We ran HSE06 on a slab model of the (110) surface of manganese bismuth oxide MnBiO$_{4}$ (approximately 8 Å thick, indexed in the ordered unit cell, with S on the outermost O sites) and found that its N(E) within ~0.2 eV of E$_{F}$ is 0.177 states/eV per atom, its near-E$_{F}$ spin polarization is 100 % and its largest single-site spin moment (m$_{max}$) is 2.419 μB. We ran PBEsol on a (001) film of BaNiGe (about 8 Å thick (on the ordered crystal's own axes), with Ga for the outermost Ge) and found that its N(E) within ~0.2 eV of E$_{F}$ is 0.945 states/eV per atom.